DFT results

| compound | space group | case | functional | lowest q = 0 optical phonon frequency ν_opt (minus sign if imaginary) [1/cm] |
|---|---|---|---|---|
| Fe3Ge | Pm-3m | +0.8% biaxial strain in the (001) plane | DFT (PBEsol) | 170.7 |